{"compound": "adsorbed CH₃CH₂CH₃ on Co(0001)", "method": "detailed balance with unit sticking on optB88-vdW//rev-vdW-DF2", "remark": "the same calculation in rev-vdW-DF2 missed its lab check on binding energies", "desorption rate constant at 200 °C, log10(k/s⁻¹)": 10.9, "desorption rate constant at 300 °C, log10(k/s⁻¹)": 11.6, "desorption rate constant at 400 °C, log10(k/s⁻¹)": 12.0}
{"compound": "nickel monosilicide", "space_group": "Pmmn", "system": "c > b > a", "method": "r2SCAN + Boltzmann transport with electron-phonon scattering", "remark": "this method missed its lab check on Hall coefficients for a constant mean free path", "ordinary Hall coefficient R0 at 295 K in a weak field parallel to a (negative for electron-like carriers) [×10⁻¹⁰ m³/C]": 1.41, "ordinary Hall effect (OHE) coefficient in a weak b-axis magnetic field at 295 K (negative for electrons) [×10⁻¹⁰ m³/C]": -1.71, "initial slope dρ_H/dB of the ordinary Hall resistivity at 295 K for B ∥ c (negative if electron-like) [×10⁻¹⁰ m³/C]": 1.65, "ordinary Hall effect (OHE) coefficient averaged over orientations at 295 K (weak field, negative for electrons) [×10⁻¹⁰ m³/C]": 0.449, "phonon-limited Hall mobility at 295 K from direction-averaged transport coefficients [cm2/V·s]": 4.9}
{"compound": "amorphous gallium zinc oxide with an atomic Ga:Zn ratio of 5:1", "system": "O atom (bonded to 3 Ga; 3.98 Å from the defect) at an O vacancy holding two H (charge +2; as one H on metal and a hydroxyl; the missing O was bonded to 2 Ga and 2 Zn; nearest metals Ga at 1.8 Å, Zn at 2.2 Å, Ga at 2.3 Å, Zn at 2.5 Å and Ga at 3.2 Å)", "method": "r2SCAN meta-GGA", "remark": "such values missed their lab check; a learned potential made the glass", "¹⁷O C_Q [MHz]": 4.42, "quadrupolar asymmetry": 0.81}
{"compound": "F-43m SiGe containing 3.7×10²⁰ cm⁻³ of Ga_Si defects (1.56% of Si sites)", "system": "ordered alloy, periodic dopants in charge state q = 0, undoped lattice parameters from r2SCAN, w/o SOC", "method": "r2SCAN meta-GGA", "remark": "not checked against measurements", "EF depth below EV (undoped host in the RBA, same hole density p) [eV]": 0.190, "rigid-band DOS at EF of the host at the same p-type carrier concentration [per eV per cm³]": 3e+21}
{"compound": "the reaction SiCl2(CH3)2* → SiCl2CH3* + CH3* on Ir(111)", "method": "RPBE//rev-vdW-DF2", "remark": "a lower path, on which other bonds change too, may exist; further bonds break past the saddle; the reactant is unbound in this method, so this means little", "forward activation barrier from the adsorbed reactant [eV]": 1.60}
{"compound": "dissociative attachment process e + CFBr → Br⁻ + CF in the gas phase", "method": "B2GP-PLYP-D3(BJ)//ωB97X-D3(BJ)", "remark": "not checked against measurements", "thermodynamic energy threshold E_thr at 0 K [eV]": -0.66}
{"compound": "Si-terminated NbSi₂(101̄2) slab with In substituted at one Si site 0.4 Å below the surface", "method": "rev-vdW-DF2", "remark": "this method missed its lab check on pure metals", "ΔE for host + InH₃(g) → host with In in place of one Si + 3/2 H₂(g) + Si(s) [eV]": -1.88, "segregation energy relative to the equivalent site 4.1 Å below the surface (negative if this site is favored) [eV]": -1.63}
{"compound": "amorphous indium gallium oxide with an atomic In:Ga ratio of 1:2", "system": "O atom (bonded to 2 In and 2 Ga; 3.69 Å from the defect) at interstitial H (charge -1; as a hydroxyl; nearest metals In at 2.4 Å, In at 2.7 Å, In at 2.7 Å, In at 2.8 Å and In at 3.0 Å)", "method": "HSE06 on r2SCAN geometries", "remark": "such values missed their lab check; a learned potential made the glass; it may ionize in a larger cell; metals trap two of the electrons, and in HSE06 such forms are almost never as stable as charge +1; includes a lasting rearrangement of the glass", "¹⁷O C_Q [MHz]": 4.43}
{"compound": "amorphous InGaZnO₄ surface with OH at an areal density of 6.9 nm⁻²", "system": "O atom (in C2H7InNO; bonded to H and In; accepting an H bond from O, donating an H bond to O) of the adsorbed product of the step O-In(NMe2)2* + H2O → O-In(NMe2)(OH)* + HNMe2 (earlier: In(NMe2)3 monomer binds at O-H and loses NMe2 as HNMe2), surface concentration Γ = 0.86 nm⁻²", "method": "HSE06 ΔSCF on r2SCAN+rVV10 geometries", "remark": "its lab check passed, but had no case like this; one small patch, and a learned potential made the glass; the surface is metastable, as it has a lower form; the product may have lower forms", "O 1s binding energy (referenced to the vacuum level of the adsorbate-free surface, calibrated to one measured line) [eV]": 536.34, "O 1s binding energy shift relative to the substrate peak [eV]": 1.81}
{"compound": "bare Cu2O(111)", "system": "ordered monolayer of the carboxylic acid C9H18O2 (R-COOH → RCOO* + H*, R = octyl, H* on a surface anion), 3.23 molecules per nm², 1 per cell", "method": "rev-vdW-DF2", "remark": "this kind of calculation missed its lab check; such changes were mostly too negative; a non-stoichiometric surface may be more stable; protons moved, so the layer isn't quite the equation's product; includes a rearrangement of the surface", "surface-dipole contribution to the work function change on coating (vacuum-level step, no band bending) [eV]": -1.41}
{"compound": "β-Ga2O3", "space_group": "C2/m", "system": "C on O's site next to Zn on Ga's site, charge +3, at a 4-fold site of Ga and a 3-fold site of O, C1 symmetry", "method": "r2SCAN meta-GGA", "average distance between the defect C atom and 3 neighboring O atoms [Å]": 1.290, "net μ_spin [Bohr magnetons]": 0}
{"compound": "the reaction CHCHCHCHCHCH2CHC* → CHCHCHCHCHCHCHC* + H* on Al-terminated θ-CuAl2(001)", "method": "RPBE//rev-vdW-DF2", "forward activation barrier from the adsorbed reactant [eV]": 1.04}